Calculated properties

Within r²SCAN, Na4MgGe (P4/nmm) is found to have a calculated density of 1.66 g cm⁻³, an E_hull (compound itself excluded from the hull) of 54 meV/atom and a total density of states (TDOS) at E_F of 0.40 per eV per atom.
Within r²SCAN, monoclinic K4 P2 S6 (C2/m, No. 12) is found to have a calculated density of 1.93 g cm⁻³, an E_hull (compound itself excluded from the hull) of 29 meV/atom and a cohesive energy (E_coh) of 3.42 eV/atom.
tetragonal As2 Be3 Se2 Si1 (P-4m2, No. 115) was studied in r²SCAN, where its atomic volume equals 18.1 Å³ per atom.
monoclinic Al1 Ba1 Be1 I7 (P21, No. 4) was studied in r²SCAN+rVV10, where its atomic volume equals 43.3 Å³ per atom.
Within Boltzmann equation in r²SCAN+U, trigonal Al2 Ni1 O6 Sr1 (P-31m, No. 162) (temperature: 300) is found to have a directionally averaged lattice thermal conductivity κ_L at 300 K from the r2SCAN phonon BTE of 23.48 W/(m K).
RbScW2O8 (P-3m1) was studied in HSE06, where its formation energy equals -2.55 eV/atom.
Within r²SCAN with spin-orbit coupling, stannite Cu2HgGeS4 (I-42m, No. 121) is found to have a split-off energy Δ_0 at the VBM in r²SCAN of 0.066 eV, a spin splitting at the top of the valence band with the r2SCAN meta-GGA of 3 meV, a valence-band-edge Rashba constant calculated with r²SCAN of 0.16 eV Å, a proportion of spin along one axis at the top of the valence band (r2SCAN meta-GGA) of 50 % and an overall weight of one spin axis in the VB-edge spin texture with the r2SCAN meta-GGA of 50 %.
Within r²SCAN, monoclinic Au2 O4 Zn1 (C2/c, No. 15) is found to have an E_hull (compound itself excluded from the hull) of 9 meV/atom.
tetragonal Cu1 In1 Pd2 (I4/mmm, No. 139) was studied in PBEsol, where its atomic volume equals 14.9 Å³ per atom.
Within r²SCAN+rVV10, cubic H6 Ir1 K2 Tl1 (Fm-3m, No. 225) is found to have an atomic volume of 13.7 Å³ per atom.
tetragonal Ir2 K1 Si2 (I4/mmm, No. 139) was studied in r²SCAN, where its formation energy equals -0.56 eV/atom.
rhombohedral As2 S2 Ti1 (R-3m, No. 166) was studied in PBEsol with the coupling to phonons, where its γ equals 5.01 mJ/(mol K²).
Within HSE06, Ag4CuI4Br (I-4) is found to have a calculated band gap of 2.37 eV.
beta-B2O3 was studied in PBEsol, where its electronic contribution to the dielectric constant equals 3.04, its frequency of the softest optical mode at the Brillouin-zone center equals 278 1/cm, its frequency of the highest optical mode at the Γ point (LO–TO splitting included) equals 1513 1/cm and its width of the negative-permittivity region between 770 and 1250 cm⁻¹ equals 114 1/cm.
Within r²SCAN, for the best-conducting or the mean polarisation, monoclinic Nb1 Se3 (P21/m, No. 11) is found to have an energy ħω_pl of the lowest plasma resonance (highest-conductivity or mean polarisation) of 20.50 eV.
Within r²SCAN+rVV10, BrF3 (P212121) is found to have a frequency ω of the phonon with the highest Raman intensity of 619 1/cm, an absolute Raman efficiency of the dominant line at wavenumbers greater than 50 cm⁻¹ of 498.3 10⁻⁹ per cm and steradian, a Raman efficiency summed over all non-longitudinal modes above 50 cm⁻¹ of 1664.4 10⁻⁹ per cm and steradian, a contribution of the strongest Raman mode to the total peak area above 50 cm⁻¹ (without longitudinal optical modes) of 30 % and a maximum phonon frequency ω_max at the Gamma point (no NAC) of 623 1/cm.